Computed values

r²SCAN+rVV10 run on Sn-substituted ZrO2 with the tetragonal P42/nmc structure and an Sn cation fraction of 6.25%, film constrained in plane to the (111) net of the polar phase, biaxially strained by 0%, own lowest-energy orientation, alloy modeled by one Zr30Sn2O64 SQS finished: average Born effective charge of Sn = 4.43 e, average Born effective charge of Zr = 5.43 e, average Born effective charge of O = -2.68 e